First-principles data

Compound, Symmetry, System, Functional, Mean atomic volume [Å³/atom]
TiSi, Cmmm, +1.5% uniaxial strain along [001], DFT-LDA, 14